Computed values

Ga-Zn-O in the amorphous phase (Ga:Zn at. ratio 5:1), O atom (neighbours Ga at 1.83 Å (which has 4 O), Ga at 1.84 Å (4 O), Zn at 2.00 Å (4 O)), defect-free, quenched sample 5, 1 eV broadening, energy scale calibrated to ZnO's measured peak; r²SCAN with a full core hole (remark: such values missed their lab check; a learned potential made the glass); oxygen K-edge XAS onset (0.25 Mb cross-section threshold): 532.83 eV; center of gravity of the O K-edge absorption from 528 to 548 eV: 538.41 eV; X-ray absorption peak energy E_p (O K edge, 1st of 2 peaks): 534.9 eV; energy of the 2nd of 2 peaks in the O K-edge XANES: 538.7 eV
PtClF5···Al(CH3)2F product complex formed by gas-phase ligand exchange between PtF6 and Al(CH3)2Cl, triplet; ωB97X-D3(BJ); Mayer bond index of the additional F–Cl bond joining the two reactants: 0.18; net Hirshfeld charge on the first reactant moiety: -0.54 e; N_α − N_β on the first reactant fragment: 0.55
breaking of the Si-N bond in a cluster model of SiCN, SiF3-NHSi(CH3)3, on reaction with HF in the aqueous phase, 3 further explicit waters, etchant at 1 mol/L, associative path; ωB97M-V/SMD//B3LYP-D4 (remark: this method missed its lab check); reactant-complex free energy at 25 °C, referenced to the free reactants: 30.7 kJ/mol; G(TS1) − ΣG(isolated reactants) at 25 °C (Si–F bond formation and 2 H transfers): 34.6 kJ/mol; Gibbs free energy at 25 °C of adduct intermediate Int1 referenced to the infinitely separated reactants: 8.6 kJ/mol; ΔG(IM2) relative to isolated reactants (adduct, T = 25 °C): -27.7 kJ/mol; free energy of the Si–O bond-forming transition state TS3 relative to the isolated reactants at 25 °C: -16.9 kJ/mol; free energy of adduct intermediate IM3 with respect to the isolated reactants at 25 °C: -55.3 kJ/mol
In-Zn-O in the amorphous phase (In:Zn at. ratio 1:1), O atom (bonded to 1 In and 3 Zn; 2.78 Å from the defect) at an O vacancy with one H 4.6 Å away (charge -1; as H on metal; the missing O was bonded to 3 In and 1 Zn; the metals nearest to the vacant site are In at 1.7 Å, In at 2.3 Å, In at 2.5 Å, In at 2.5 Å and Zn at 3.5 Å); HSE06 on r²SCAN geometries (remark: such values missed their lab check; a learned potential made the glass; it may ionize in a larger cell; metals trap two of the electrons, and in HSE06 such forms are almost never as stable as charge +1); C_Q(¹⁷O): -1.87 MHz
rutile (titanium dioxide), Ru substituting for Ti, charge 0, spin 1, about D2h symmetry, nucleus: Ru with 6 O at 1.94 to 2.00 Å, part of the defect and with the most spin; DD-PBE0 on HSE06 geometries (remark: transition-metal guests' couplings missed their lab check; the orbital term is left out, and may be large); A_iso(¹⁰¹Ru): 69.7 MHz; b(¹⁰¹Ru) [A∥ = a + 2b]: -17.3 MHz
near-interface V_O–F defect in the HfO2/GaN(0001) stack, 0.8 Å into the amorphous HfO2 from interface 1, the Ga face, (0001), of GaN against HfO2; DFT-HSE06 (remark: one site in one model; includes a wider rearrangement of the stack; not checked against measurements); detachment energy of fluorine as a free atom, with the charge state staying at +1: 6.45 eV; binding energy relative to an isolated F atom with the Fermi level at the conduction band minimum of GaN (positive = bound): 5.25 eV
hydroxyl-covered monoclinic ZrO2(-111) with a bridging OH density of 4.5 × 10¹⁴ cm⁻², C atom (bonded to 3 H and In; 1.3 Å above the adsorbate-free surface's top heavy atom) of intact adsorbed InMe3, coverage 0.75 per nm²; PBEsol ΔSCF on r²SCAN+rVV10 geometries (remark: its lab check passed, but had no case like this; a bond of the surface opens); C 1s binding energy (referenced to the vacuum level of the adsorbate-free surface, calibrated to one measured line): 288.14 eV
β-Ga2O3 (C2/m), Zn on Ga's site next to interstitial H, charge +1, spin 1/2, on the Ga site with 4 O at a mean 1.84 Å, about C1 symmetry; DD-PBE0 on HSE06 geometries; spin population summed over all Ga atoms: -0.02 electrons; spin population summed over all H atoms: 0.00 electrons; spin population summed over all O atoms: 1.02 electrons; spin population summed over all Zn atoms: 0.00 electrons
amorphous In-Ga-Zn oxide (In:Ga:Zn = 1:2:1), In atom (bonded to 4 O and 1 H; to 5 O without the defect; 1.80 Å from the defect) at an O vacancy holding two H (charge 0; as two H on metals; the missing O was bonded to 1 In, 1 Ga and 1 Zn; nearest metals Zn at 1.8 Å, Ga at 2.1 Å, In at 2.6 Å, Ga at 3.1 Å and Ga at 3.2 Å); LAK on r²SCAN geometries (remark: such values missed their lab check, which had only other elements; a learned potential made the glass); ¹¹⁵In C_Q: -236 MHz
θ-aluminum oxide (C2/m), vacancy-Ga pair (V_Al–Ga_Al), charge -2, spin 1/2, on the Al site with 4 O at a mean 1.77 Å and the Al site with 4 O at a mean 1.77 Å, about C1 symmetry, nucleus: Ga with 4 O at 1.82 to 1.88 Å, part of the defect, 6.04 Å from the atom with the most spin; r²SCAN on HSE06 geometries; ⁶⁹Ga quadrupole coupling constant: 20.1 MHz; spin-up minus spin-down electron count in the atom's Voronoi cell: 0.000 electrons
cyclo-C(CH2CH2)CHCHCHCH adsorbed on Ir(100); RPBE//rev-vdW-DF2 (remark: the same calculation in rev-vdW-DF2 missed its lab check); formation energy relative to CH4(g) and H2(g): 6.81 eV
CNH2 adsorbed on Al-terminated D023-ZrAl3(110); r²SCAN+rVV10//rev-vdW-DF2 (remark: the same calculation in rev-vdW-DF2 missed its lab check); energy of formation from CH4(g), NH3(g) and H2(g): 1.92 eV
single Au adatom on monolayer WSe2 under 3% of biaxial tension; transition-state theory on r²SCAN+rVV10 (remark: this method missed its lab check on barriers; only a scale, as the barrier is under 3 kT); hopping rate per path in the easiest direction at 25 °C: 2.1e+11 s⁻¹; hopping rate per path in the easiest direction at 100 °C: 2.4e+11 s⁻¹; hopping rate per path in the easiest direction at 250 °C: 2.8e+11 s⁻¹; hopping rate per path in the easiest direction at 400 °C: 3e+11 s⁻¹
amorphous InGaZnO_x (In/Ga/Zn molar ratio 3/1/2), O atom (bonded to 2 Ga and 1 Zn; 3.29 Å from the defect) at an O vacancy with one H 2.8 Å away (charge -1; as H on metal; the missing O was bonded to 1 In, 1 Ga and 2 Zn; the metals nearest to the vacant site are Ga at 1.5 Å, In at 1.8 Å, Zn at 2.7 Å, Zn at 2.9 Å and Zn at 3.0 Å); HSE06 on r²SCAN geometries (remark: such values missed their lab check; a learned potential made the glass; it may ionize in a larger cell; metals trap two of the electrons, and in HSE06 such forms are almost never as stable as charge +1); C_Q(¹⁷O): 5.42 MHz
silver atom replacing iridium at the Σ3 [1-10](111) symmetric tilt grain boundary in IrAl of CsCl type, one solute atom per 0.62 nm²; RPBE (remark: not checked against measurements; the fracture surfaces are metastable); effect of solute on work of separation, per solute atom, Rice-Wang (positive = cohesion-enhancing, negative = embrittling), ground-state solute site on either fracture surface: -1.97 eV
tetragonal STO, Co substituting for Ti, charge -1, spin 2, about C1 symmetry, nucleus: Ti with 6 O at 1.88 to 2.05 Å, 3.89 Å from the atom with the most spin; DFT-HSE06 (remark: not checked against measurements; the ground state is unsure; some of the distortion may be the host's own); C_Q(⁴⁷Ti): 4.54 MHz; η_Q: 0.79
Ru(0001) slab with H adatoms in threefold fcc sites at full monolayer coverage, Ga atom (in a molecule with no bond to the surface; bonded to 3 C) of intact adsorbed GaEt3, coverage 0.99 per nm²; r²SCAN+rVV10; Ga–C bond length: 1.98 Å; vertical distance above the highest heavy atom of the adsorbate-free surface: 3.7 Å
MoOCl4* → MoOCl3* + Cl* on Si-terminated Mo3Si(110) with 8.9 Si/nm² preadsorbed, 1.35 nm² cell; RPBE//rev-vdW-DF2 (remark: no saddle, as the path falls straight to the products; the top lies below the separated reactants or products); maximum energy along the proposed reaction path, relative to the gas-phase reactant: -1.44 eV
gas-phase dissociative ionization e⁻ + LaCp2(SiH3) → LaCp2 + SiH3⁺ + 2 e⁻; PBE0-D3(BJ)//ωB97X-D3(BJ) (remark: not checked against measurements); thermodynamic threshold energy at 0 K: 10.76 eV
monoclinic hafnia (P21/c), vanadium substituting for Hf, charge -1, spin 1, about C1 symmetry, nucleus: O with 3 Hf at 2.12 to 2.22 Å and 1 V at 2.15 Å, 2.15 Å from the atom with the most spin; DFT-HSE06; isotropic ¹⁷O hyperfine constant A_iso: 1.77 MHz; ¹⁷O dipolar hyperfine coupling T (A∥ = a_iso + 2T): -1.18 MHz; e²qQ/h for ¹⁷O: -0.91 MHz; η_Q: 0.64; spin-up minus spin-down electron count in the atom's Voronoi cell: 0.011 electrons; local s-channel spin population (PAW-sphere projection): -0.001 electrons
IrAl(110) / TaN(0001) (WC type, Ta-terminated) coincidence interface containing interstitial F, most stable interstitial site, one solute atom per 1.14 nm², matched at 9:16 surface cells, rotated by 5.9°, TaN strained by -0.4% and -4.2%; DFT-r2SCAN (remark: not checked against measurements; an idealized interface, with no sites tried inside the TaN); E_seg relative to a bulk IrAl interstitial site (negative = bound): -2.90 eV
amorphous InGaZnO_x (In/Ga/Zn molar ratio 5/1/6), O atom (bonded to 2 In and 2 Zn; 2.85 Å from the defect) (the higher in coupling of 2 such) at an O vacancy with one H 2.4 Å away (charge -1; as H on metal; the missing O was bonded to 1 In and 2 Zn; the metals nearest to the vacant site are Zn at 1.5 Å, Zn at 1.6 Å, In at 2.4 Å, Zn at 2.8 Å and Zn at 2.9 Å); DFT-r2SCAN (remark: such values missed their lab check; a learned potential made the glass; it may ionize in a larger cell; metals trap two of the electrons, and in HSE06 such forms are almost never as stable as charge +1; the sign means little, as η is near 1); C_Q(¹⁷O): 3.62 MHz; asymmetry parameter η of the electric field gradient tensor: 0.96
reaction Ti(CH3CH(CH3)O)2* + H* → Ti(CH3CH(CH3)O)* + CH3CH(CH3)OH* on Si/Ti-terminated C54-TiSi2(131) (axes a < b < c); r²SCAN+rVV10//rev-vdW-DF2 (remark: this method puts whole depositions too far uphill); reaction energy relative to isolated adsorbed species, without coadsorbate interactions: 1.77 eV
α-cristobalite SiO2(101) surface with 4.9 single silanol groups per nm², band of the antisymmetric Hf-Cl stretch of Cl bonded to Hf (one mode per cell) at the reacting site after the step Ta-O-H* + HfCl4 → Ta-O-HfCl3* + HCl (earlier: TaCl5 binds at O-H and loses Cl as HCl, then H2O replaces the grafted group's Cl with OH, releasing HCl (four times)), 1.6 nm² cell; DFT-PBEsol (remark: the product may have lower forms); d_avg of the bonds involved in the stretching mode: 2.375 Å
WSSe bilayer in the midpoint stacking of AbA BcB and AbA CaC, layers S-W-Se (lower) and Se-W-S (upper) counted from the bottom, at +2% biaxial strain, sites lettered from the bottom, anions in capitals; rev-vdW-DF2 (remark: not checked against measurements; sensitive to the choice of valence shells); relative energy with respect to AbA BcB stacking: 15.82 meV per unit cell; interlayer separation measured between the facing planes of atoms: 3.321 Å
the reaction CH3NC(CH3)NC* + O* → CH2NC(CH3)NC* + OH* on Co(0001); harmonic transition-state theory on rev-vdW-DF2 (remark: this method missed its lab check on barriers); log10 of the forward rate constant in s⁻¹ at 200 °C, per site at unit coverages: -0.4; log10 of the forward rate constant in s⁻¹ at 300 °C, per site at unit coverages: 1.7; log10 of the forward rate constant in s⁻¹ at 400 °C, per site at unit coverages: 3.3; log10 of the reverse rate constant in s⁻¹ at 300 °C, per site at unit coverages: 4.7
rock-salt lead selenide (Fm-3m), N substituting for Se, in the growth that favours it most, with chemical potentials relative to the elements of -1.03 eV for N and -1.33 eV for Se; r²SCAN+rVV10 with HSE06 band edges + a hydrogenic model with r²SCAN's band mass (remark: not checked against measurements); defect formation energy at the valence band maximum (q = 0): 3.50 eV
gaseous SiH(OSiH3), name: hydrido(siloxo)silicon; binary-encounter-Bethe (BEB) theory on G0W0 levels//ωB97X-D3(BJ) (remark: not checked against measurements); total ionization cross section at an incident electron energy of 70 eV: 9.65 Å²; total ionization cross section at an incident electron energy of 100 eV: 9.16 Å²; total ionization cross section at an incident electron energy of 200 eV: 7.02 Å²; total ionization cross section at an incident electron energy of 500 eV: 4.01 Å²; total ionization cross section at an incident electron energy of 1000 eV: 2.40 Å²
near-interface dangling-bond defect on a Si atom bonded to three C atoms, in SiO2 on the polar (0001)/(000-1) surfaces of 4H-SiC, 0.8 Å into the 4H-SiC from interface 1, the Si face, (0001), of 4H-SiC against SiO2, total charge +1, reaction: Si-F → bare Si + F in a nearby bond; HISS + transition-state theory with a kT/h prefactor (remark: one path at one site in one model; the bonds that change differ from those named; an end point may not be fully relaxed; not checked against measurements); lg k_r at 125 °C, k_r in s⁻¹: -13.0; lg k_r at 400 °C, k_r in s⁻¹: -2.2
O_i near the SiO2/Si0.75Ge0.25(001) interface, Si0.75Ge0.25 coherently strained to Si, 8.5 Å into the Si0.75Ge0.25 from interface 1, bonded to 2 Si at charge 0; DFT-HSE06 (remark: one site in one model); total spin magnetic moment (q = 0): 0.00 Bohr magnetons; length of the shortest bond formed by the O atom, with Si, charge state 0: 1.611 Å; atomic charge of O in the intrinsic atomic orbital basis, charge state 0: -0.92 e
substitutional In replacing one N atom in the outermost plane of the N-terminated ε-TaN(10-11) surface, In relaxes off the site; RPBE on rescaled rev-vdW-DF2 geometries (remark: the same calculation in rev-vdW-DF2 missed its lab check on pure metals; metastable, as the impurity lies lower away from the site; reference state: metastable, as a structure with a displaced host atom lies over 1 eV lower); energy of segregation from the corresponding site 4.8 Å deep to this site (negative if favorable): -8.66 eV
In-Zn-O in the amorphous phase (In:Zn at. ratio 1:5), In atom (bonded to 5 O; 2.05 Å from the defect) at an O vacancy (charge +2; the missing O was bonded to 1 In and 2 Zn; nearest metals In at 2.1 Å, Zn at 2.3 Å, Zn at 2.4 Å, Zn at 3.1 Å and Zn at 3.1 Å); DFT-r2SCAN (remark: such values missed their lab check, which had only other elements; a learned potential made the glass); ¹¹⁵In C_Q: 238 MHz; asymmetry parameter η of the electric field gradient tensor: 0.87